Calculations on NbMg4SbAs6 (Cm, monoclinic) with PET-MAD-S 1.6+D3(BJ) (machine-learned potential) (remark: doubtful: the cell and its end members may not have kept one structure) yield an energy of mixing from Mg2SbAs3 and Mg2NbAs3 in the Cmc21 structure of 29.97 meV/atom.